{"formula": "Sb2Te2Se", "sg": "#160", "case": "temperature: 300, doping: 20", "xc": "a relaxation time of 10 fs in r2SCAN with spin-orbit coupling", "(S²σ)_max for electron doping (CRTA, τ = 10 fs, T = 300 K) [μW/(cm K²)]": 1.5, "peak thermoelectric power factor (PF) for holes at 300 K with a constant relaxation time of 10 fs [μW/(cm K²)]": 9.1}